Calculated properties

Crystal, Symmetry, Case, Method, Remark, Result
C54-TiSi₂, -, +2.4% uniaxial strain along [100], LDA, -, mean density of states in a window of roughly ±0.2 eV centred on EF 0.370 states/eV per atom
orthorhombic TiMo₂, Cmcm, -, AM05, -, mean density of states in a window of roughly ±0.2 eV centred on EF 0.887 states/eV per atom
rhombohedral Cu₂MoBr₆, R3̄, "+2.4% biaxial strain in the (0001) plane, other dimensions held", rVV10, -, mean density of states in a window of roughly ±0.2 eV centred on EF 0.569 states/eV per atom; spin polarization P close to the Fermi level 97.61 %; maximum spin magnetic moment on a single atom 1.811 μB; total energy per atom referenced to zero strain 5.888 meV per atom; average in-plane stress (σxx + σyy)/2 (tensile > 0) 1.338 GPa
tetragonal BaLa₂Cu, P4mm, -, r2SCAN, -, mean density of states in a window of roughly ±0.2 eV centred on EF 1.270 states/eV per atom; average Fermi velocity 2.899 10⁵ m/s; direction-averaged ωp 3.391 eV; Drude ħω_p (ab-plane component) 3.458 eV; Drude plasma energy ħω_p along the c axis 3.253 eV; directionally averaged resistivity–mean free path product 16.67 10⁻¹⁶ Ω m²
monoclinic Pt₂Te₂SeS, Pm, -, r2SCAN, -, mean density of states in a window of roughly ±0.2 eV centred on EF 0.238 states/eV per atom; direction-averaged ωp 2.123 eV; directionally averaged resistivity–mean free path product 48.30 10⁻¹⁶ Ω m²
RuPtAgAl, F-43m, -, r2SCAN, -, mean density of states in a window of roughly ±0.2 eV centred on EF 0.876 states/eV per atom; average Fermi velocity 3.699 10⁵ m/s
orthorhombic Zr₂TiNb₆, Fmmm, at 3 GPa, HSEsol, -, mean density of states in a window of roughly ±0.2 eV centred on EF 1.146 states/eV per atom
hexagonal Ni₃AuSn₂, P6/mmm, -, N12, -, mean density of states in a window of roughly ±0.2 eV centred on EF 0.549 states/eV per atom
rhombohedral BaRhZn₂, R3m, on the lattice of BaRhCu2, PBEsol, -, mean density of states in a window of roughly ±0.2 eV centred on EF 0.470 states/eV per atom; average Fermi velocity 4.262 10⁵ m/s; direction-averaged ωp 3.655 eV; Drude ħω_p (ab-plane component) 4.130 eV; Drude plasma energy ħω_p along the c axis 2.446 eV; directionally averaged resistivity–mean free path product 20.27 10⁻¹⁶ Ω m²
RhIrCu4, P4/mmm, -, optB86b-vdW, -, mean density of states in a window of roughly ±0.2 eV centred on EF 0.995 states/eV per atom
tetragonal YNiP₂, I4̄m2, -, WC, -, mean density of states in a window of roughly ±0.2 eV centred on EF 0.318 states/eV per atom; average Fermi velocity 6.029 10⁵ m/s
trigonal Ba₂SrCd₂, P3̄m1, on the lattice of Ba2SrIn2, HSE06, -, mean density of states in a window of roughly ±0.2 eV centred on EF 1.000 states/eV per atom
orthorhombic TaRuIrAl, Pmmm, -, LDA, -, mean density of states in a window of roughly ±0.2 eV centred on EF 0.477 states/eV per atom; average Fermi velocity 4.963 10⁵ m/s
cubic CsTcF₆, Fm3̄m, -, r2SCAN, -, mean density of states in a window of roughly ±0.2 eV centred on EF 2.089 states/eV per atom
tetragonal BaZnGa₃, I4̄m2, -, r2SCAN, -, mean density of states in a window of roughly ±0.2 eV centred on EF 0.332 states/eV per atom
rhombohedral GeSn₉, R3m, -1.5% biaxial strain in the (0001) plane, mBEEF, -, mean density of states in a window of roughly ±0.2 eV centred on EF 0.059 states/eV per atom
rhombohedral NbB₂, R3̄m, -, WC, -, mean density of states in a window of roughly ±0.2 eV centred on EF 0.542 states/eV per atom; average Fermi velocity 4.615 10⁵ m/s
tetragonal Ti₃Zn₂Ga, P4/mmm, -, HSE06, -, mean density of states in a window of roughly ±0.2 eV centred on EF 0.685 states/eV per atom
2H-TaS₂, -, -, rev-vdW-DF2, -, mean density of states in a window of roughly ±0.2 eV centred on EF 0.789 states/eV per atom
MnFe5P, P4/mmm, -, HSE06, doubtful: the cell isn't fully relaxed, mean density of states in a window of roughly ±0.2 eV centred on EF 0.351 states/eV per atom; spin polarization P close to the Fermi level -3.02 %; maximum spin magnetic moment on a single atom 4.042 μB
tetragonal ZnFeSb, P4/nmm, -, optB86b-vdW, -, mean density of states in a window of roughly ±0.2 eV centred on EF 0.681 states/eV per atom
orthorhombic PdAuCuZn, Pmmm, -, rMS-RPBEl, -, mean density of states in a window of roughly ±0.2 eV centred on EF 0.186 states/eV per atom; average Fermi velocity 7.363 10⁵ m/s
Pb7Sn3, C2/m, -, LDA (VWN), -, mean density of states in a window of roughly ±0.2 eV centred on EF 0.495 states/eV per atom
rhombohedral Sn₄MgS₅, R3̄m, -, PBEsol, -, mean density of states in a window of roughly ±0.2 eV centred on EF 0.045 states/eV per atom; Voigt–Reuss–Hill shear modulus 30.86 GPa; VRH Young's modulus 79.63 GPa; C11 97.57 GPa; C12 36.66 GPa; C13 51.88 GPa